First-principles data

La4AsPBr4 (space group C2/m); PET-OMat-S (machine-learned potential) (remark: doubtful: it includes the strain energy of another functional's geometry); energy of mixing from La2PBr2 and La2AsBr2 in the P-3m1 structure 0.685 meV/atom